HZO (Pc, monoclinic), $\mathrm{Sc_{Hf}}$–$\mathrm{N_{O}}$, polar orthorhombic phase, Hf and Zr in alternate (001) planes, charge +1, spin 1/2, on the O site with 2 Hf and 1 Zr at a mean 2.11 Å, about C1 symmetry, nucleus: Sc with 6 O at 2.00 to 2.27 Å and 1 N at 2.08 Å, part of the defect, 2.08 Å from the atom with the most spin
functional: HSE06
remark: transition-metal guests' couplings missed their lab check
⁴⁵Sc hyperfine tensor eigenvalue closest to zero: -2.33 MHz
scandium-45 principal hyperfine parameter of second-largest magnitude: -10.9 MHz
largest-magnitude principal ⁴⁵Sc HFCC: -12.8 MHz
core spin-polarisation part of the isotropic HFCC of scandium-45: 0.43 MHz